DFT results

Crystal, Space group, System, Functional, Remark, Result
GaAlBAs3, P3m1, +0.8% biaxial strain in the (0001) plane, DFT (PBE), doubtful: the gap is so narrow that the bands may be crossed or inverted, computed smallest direct gap 0.117 eV
rhombohedral CdGeO6SiZn, R3, uniaxially strained by +3% along [0001], r2SCAN meta-GGA, -, "energy relative to the unstrained cell 4.190 meV/atom; uniaxial stress, positive in tension 4.015 GPa"
trigonal C4GeSi4Sn, P3m1, ε_biax = +1% in the (10-10) plane, DFT-LDA, -, density of states within about 0.2 eV of the Fermi level 0.104 states/eV per atom
orthorhombic CGeSi, Imm2, ε_biax = +1% in the (001) plane, RPBE, -, density of states within about 0.2 eV of the Fermi level 0.050 states/eV per atom
tetragonal ordered Ge2.5Si0.5N4, I-4, -, PBE+D3, -, mean electron effective mass 0.24 m_e
rhombohedral Al2CS, R3m, uniaxially strained by +1% along [1-100], DFT (PBEsol), -, computed band gap 0.73 eV
Na2CaNiF7, Ima2, -, PBE+U, -, formation energy -2.93 eV/atom
cubic In, Im-3m, uniaxially strained by -1% along [111], DFT (PBE), -, "density of states within about 0.2 eV of the Fermi level 0.472 states/eV per atom; mean Fermi velocity 14.53 10⁵ m/s; energy relative to the unstrained cell 0.367 meV/atom; uniaxial stress, positive in tension -0.256 GPa"